Relaxed structures from a DFT study of the gas-phase abstraction RuH2(PF3)4 + Cl → RuH(PF3)4 + HCl

They can include metastable forms and fragments. Learned potentials proposed many of the starting structures.

The reactants' complex (1 Cl, 12 F, 2 H, 4 P and 1 Ru atoms, doublet), relaxed in ωB97X-D3(BJ):
20
pbc="F F F"
Ru -0.373 -0.014 0.161
F 0.267 -3.273 -0.102
P -0.855 -2.205 -0.123
F -1.528 -2.605 -1.472
F -1.877 -2.853 0.837
F 0.61 3.099 0.481
P -0.366 2.018 1.034
F -1.686 2.828 0.968
F -0.052 2.157 2.541
F 2.751 0.43 -0.585
P 1.901 -0.25 0.555
F 2.632 -1.615 0.528
F 2.604 0.478 1.732
F -0.615 2.067 -2.289
P -0.259 0.582 -1.98
F 1.024 0.463 -2.855
F -1.26 -0.101 -2.953
H -1.89 0.243 -0.326
H -1.478 -0.081 1.334
Cl 0.452 -1.369 2.513
